Computed values

[PET-OMat-S (machine-learned potential)] orthorhombic SnGaCo (space group Ima2) (remark: doubtful: the cell and its end members may not have kept one structure): enthalpy of mixing ΔH_mix from the I4/mcm end members CoSn2 and CoGa2 = 61.25 meV atom⁻¹
[AM05] Co2Ga3Sn (space group Fmm2) (remark: doubtful: it includes the strain energy of another functional's geometry): enthalpy of mixing ΔH_mix from the I4/mcm end members CoSn2 and CoGa2 = 57.07 meV atom⁻¹
[PBEsol] Co2GaSn3 (space group Fmm2) (remark: doubtful: the cell and its end members may not have kept one structure): enthalpy of mixing ΔH_mix from the I4/mcm end members CoSn2 and CoGa2 = 31.61 meV atom⁻¹